crystal & system & theory & remark & result \\
\hline
Ge–H bond of Ge(GeH$_{3}$)$_{3}$–H, a germanium cluster model, cleaved by OH⁻ with N(CH$_{3}$)$_{4}$⁺ in water & 3 extra explicit H2O, [preassociated etchant] = 1 M, direct route, no adduct & r2SCAN-D4/SMD//B3LYP-D4 & this method missed its lab check; no saddle was found, so a constrained structure stands in for it; in ωB97M-V/SMD it lies below a neighboring minimum, so is no barrier from that side & free energy of TS1 (forming Ge-O, breaking Ge-H) relative to isolated reactants at 25 °C 114.9 kJ mol⁻¹ \\
SiHF$_{2}$-SiH$_{3}$ + H$_{2}$O$_{2}$ + F⁻ in water, oxidation at the Si-Si bond (cluster model of silicon) & 3 extra explicit H2O, preassociated etchant at 1 mol/L, multistep oxidation & PBE0-D3(BJ)/SMD//B3LYP-D4 & this method missed its lab check; no saddle was found, so a constrained structure stands in for it & ΔG of TS1 for Si-O bond formation at 25 °C with respect to the separate reactants 17.1 kJ mol⁻¹ \\
wet etching of the Si-C bond of SiF$_{3}$-CH=CH$_{2}$ by HF$_{2}$⁻ (cluster for a low-k film before or after plasma treatment) & associative pathway, 3 additional explicit waters, etchant concentration 1 mol/L & ωB97M-V/SMD//B3LYP-D4 & this method missed its lab check; no saddle was found, so a constrained structure stands in for it & ΔG of TS1 for Si-F bond formation at 25 °C with respect to the separate reactants 29.5 kJ mol⁻¹ \\
breaking of the Hf-O bond by HCl(aq) in hafnium silicate modeled as the cluster Hf(OH)$_{3}$-OSi(OH)$_{3}$ & with 3 extra waters treated explicitly, 1 mol L⁻¹ preassembled etchant, metal first coordinates the incoming group & ωB97M-V/C-PCM//B3LYP-D4 & this method missed its lab check; includes the metal's uptake of water; the metal may hold too few waters; forms with a further bridge, which can be much lower, were left out & ΔG of TS1 for Hf-Cl bond formation at 25 °C with respect to the separate reactants -82.3 kJ mol⁻¹; ΔG(TS3, Hf–O cleavage) vs. separated reactants at 25 °C -45.3 kJ mol⁻¹ \\